Simulation summary

PBEsol on r2SCAN geometries gives dissolved Cu in Ru (P63/mmc) (remark: the same calculation in r2SCAN missed its lab check on differences between solutes) an equilibrium Ea for diffusion via vacancies, from the ground-state site of 4.96 eV.

optB86b-vdW on r2SCAN geometries predicts that dissolved Cu in Ti (P63/mmc) (remark: the same calculation in r2SCAN missed its lab check on differences between solutes) has an equilibrium Ea for diffusion via vacancies, from the ground-state site of 2.93 eV.

PBEsol on r2SCAN geometries predicts that Co in solid solution in Ta (#229) (remark: the same calculation in r2SCAN missed its lab check on differences between solutes) has an equilibrium Ea for diffusion via vacancies, from the ground-state site of 4.46 eV.

RPBE on r2SCAN geometries predicts that Ti in solid solution in Mo (#229) (remark: the same calculation in r2SCAN missed its lab check on differences between solutes) has an equilibrium Ea for diffusion via vacancies, from the ground-state site of 4.11 eV.

r2SCAN gives Co in solid solution in Cu (#225) (remark: this method missed its lab check on differences between solutes) an equilibrium Ea for diffusion via vacancies, from the ground-state site of 1.98 eV.

r2SCAN gives La in solid solution in Rh (#225) (remark: this method missed its lab check on differences between solutes) an equilibrium Ea for diffusion via vacancies, from the ground-state site of 2.70 eV.

RPBE on r2SCAN geometries predicts that Si in solid solution in Re (#194) (remark: the same calculation in r2SCAN missed its lab check on differences between solutes) has an equilibrium Ea for diffusion via vacancies, from the ground-state site of 4.29 eV.

PBEsol on r2SCAN geometries predicts that Si in solid solution in Ir (#225) (remark: the same calculation in r2SCAN missed its lab check on differences between solutes) has an equilibrium Ea for diffusion via vacancies, from the ground-state site of 3.60 eV.

optB86b-vdW on r2SCAN geometries gives W in solid solution in Os (#194) (remark: the same calculation in r2SCAN missed its lab check on differences between solutes) an equilibrium Ea for diffusion via vacancies, from the ground-state site of 6.41 eV.

RPBE on r2SCAN geometries predicts that Al in solid solution in Nb (#229) (remark: the same calculation in r2SCAN missed its lab check on differences between solutes) has an equilibrium Ea for diffusion via vacancies, from the ground-state site of 3.09 eV.

RPBE on r2SCAN geometries gives Ag in solid solution in W (#229) (remark: the same calculation in r2SCAN missed its lab check on differences between solutes) an equilibrium Ea for diffusion via vacancies, from the ground-state site of 4.38 eV.